Computed values

Formula  Symmetry  Case  Theory  Result
NbWS4  -  2D sheet, +1% equibiaxial in-plane strain  GGA-PBE  mean distance to the closest neighbouring atom 2.438 angstrom; height difference Δz between the highest and lowest atoms 3.120 angstrom; shortest Nb nearest-neighbour distance 2.467 angstrom; maximum first-shell bond length around niobium 2.497 angstrom
BaZrO3  Pm-3m  same cell size and shape as BaMoO3  GGA-PBE  mean distance to the closest neighbouring atom 2.205 angstrom; average distance from the Zr site to its 6 nearest neighbors 2.036 angstrom
MoOS  F-43m  +5.4% shear strain between [001] and [110]  GGA-PBE  mean distance to the closest neighbouring atom 2.336 angstrom; shortest Mo nearest-neighbour distance 2.309 angstrom; maximum first-shell bond length around molybdenum 2.500 angstrom
Ti4InAlN2  P-6m2  +2.4% biaxial strain in the (11-20) plane, other dimensions held  GGA-PBEsol  mean distance to the closest neighbouring atom 2.300 angstrom; shortest Al nearest-neighbour distance 2.889 angstrom; maximum first-shell bond length around aluminum 3.064 angstrom